Simulation summary

harmonic transition-state theory on r2SCAN+rVV10//rev-vdW-DF2 run on surface reaction CCHCHCHC(ads) + O(ads) → CCHCHCC(ads) + OH(ads) on Ir(211) (remark: the same calculation in rev-vdW-DF2 missed its lab check on barriers) finished: base-10 logarithm of the per-site forward rate constant in s⁻¹ at 200 °C and unit coverages = -6.6, base-10 logarithm of the per-site forward rate constant in s⁻¹ at 300 °C and unit coverages = -2.9, base-10 logarithm of the per-site forward rate constant in s⁻¹ at 400 °C and unit coverages = -0.4, base-10 logarithm of the per-site reverse rate constant in s⁻¹ at 300 °C and unit coverages = -2.0
harmonic transition-state theory on optB88-vdW//rev-vdW-DF2 run on the reaction SiN(C(CH3)(NCH3))(CH3)* → Me-amd* + Si* on Si-terminated IrSi(011) (axes b < a < c), Me-amd: N,N'-dimethylacetamidinate (remark: the same calculation in rev-vdW-DF2 missed its lab check on barriers) finished: decadic logarithm of the forward rate coefficient in s⁻¹ at 200 °C = 3.0, decadic logarithm of the forward rate coefficient in s⁻¹ at 300 °C = 4.7, decadic logarithm of the forward rate coefficient in s⁻¹ at 400 °C = 6.0, base-10 logarithm of the per-site reverse rate constant in s⁻¹ at 300 °C and unit coverages = 7.6
harmonic transition-state theory on RPBE//rev-vdW-DF2 run on reaction Ru(acac)2(CO)2* → Ru(acac)(CO)2* + acac* on Ru/Si-terminated CsCl-type RuSi(110), acac: acetylacetonate (remark: DFT didn't follow the whole path; the reactant is unbound in this method, so this means little) finished: decadic logarithm of the forward rate coefficient in s⁻¹ at 200 °C = -0.3, decadic logarithm of the forward rate coefficient in s⁻¹ at 300 °C = 2.0, decadic logarithm of the forward rate coefficient in s⁻¹ at 400 °C = 3.6
harmonic transition-state theory on r2SCAN+rVV10//rev-vdW-DF2 run on reaction NiCp2* → Ni(cyclo[CCHCHCHCH])(Cp)* + H* on Ni(111) (remark: the same calculation in rev-vdW-DF2 missed its lab check on barriers) finished: decadic logarithm of the forward rate coefficient in s⁻¹ at 200 °C = 4.8, decadic logarithm of the forward rate coefficient in s⁻¹ at 300 °C = 6.2, decadic logarithm of the forward rate coefficient in s⁻¹ at 400 °C = 7.3, base-10 logarithm of the per-site reverse rate constant in s⁻¹ at 300 °C and unit coverages = -10.6, log10 of the fraction of gas-phase collisions with the surface that lead to reaction at 300 °C = 0.0